First-principles data

compound  functional  closest Os separation at the energetically most favourable adsorption site [Å]  adsorption height at the most stable site, measured from the clean surface's topmost atom [Å]  Bader charge q in the most favorable site [e]  adatom local spin magnetic moment, magnitude, by Hirshfeld analysis at the energetically most favorable site [μ_B]  relative energy of the hcp site with respect to the fcc site [eV]
a single B adatom on Os(0001)  r²SCAN+rVV10  2.04  1.23  0.05  0.00  -0.524